Computed values

compound  space group  case  theory  remark  result
Sr$_3$GeO$_5$  #130  lithium replacing strontium (Li$_{Sr}$), 8f site at (0.06, 0.94, 0.25), most favorable growth conditions for the defect  r²SCAN with HSE06 band edges  further charges may be stable  formation energy with Fermi level at valence band top (charge 0) 1.39 eV; formation energy with Fermi level at valence band top (charge -1) 2.71 eV
pyrochlore bismuth platinate  -  praseodymium replacing bismuth (Pr$_{Bi}$), atomic chemical potentials pinned by the products of host decomposition  r²SCAN with HSE06 band edges  -  formation energy with Fermi level at valence band top (charge 0) 0.01 eV
2H-YCuO$_2$  #194  interstitial copper (Cu$_{i}$)  r²SCAN with HSE06 band edges  further charges may be stable  transition level above valence band (+1/0) 2.70 eV; transition level below conduction band (+1/0) 1.25 eV
cation-ordered wurtzite Zn$_3$WN$_4$  -  nitrogen monovacancy (V$_{N}$), on the 2a site, fractional coordinates 0, 0.14, 0.62  hybrid DFT (HSE06)  further charges may be stable  transition level above valence band (+2/+1) 0.49 eV; transition level below conduction band (+2/+1) 3.35 eV; transition level above valence band (+1/0) 2.43 eV; transition level below conduction band (+1/0) 1.41 eV; transition level above valence band (0/-1) 2.79 eV; transition level below conduction band (0/-1) 1.05 eV
rock-salt PbTe  Fm-3m  Te vacancy, in the growth that favours it most  r²SCAN+rVV10 with HSE06 band edges  further charges may be stable  formation energy with Fermi level at valence band top (charge +2) -0.05 eV; formation energy with Fermi level at valence band top (charge +1) 0.78 eV; formation energy with Fermi level at valence band top (charge 0) 1.50 eV
monoclinic hafnium dioxide  -  strontium-titanium pair (Sr$_{Hf}$–Ti$_{Hf}$)  hybrid DFT (HSE06)  -  metastable transition level above valence band (-1/-2) 1.24 eV; metastable transition level below conduction band (-1/-2) 4.45 eV
Sr3Sc2O6  I4/mmm  -  DFT (r2SCAN)  -  volume 15.0 Å³/atom
hexagonal gallium(III) nitride  -  arsenic-lithium pair (As$_{N}$–Li$_{Ga}$)  hybrid DFT (HSE06)  As_N–Li_Ga(+4) can rearrange into a lower defect; As_N–Li_Ga(+4) may not be converged; As_N–Li_Ga(+2) can rearrange into a lower defect; As_N–Li_Ga(+2) has rearranged away from the named sites; As_N–Li_Ga can rearrange into a lower defect; a lower state of As_N–Li_Ga(+4) may be missing  transition level above valence band (+4/+2) 0.21 eV; transition level below conduction band (+4/+2) 2.99 eV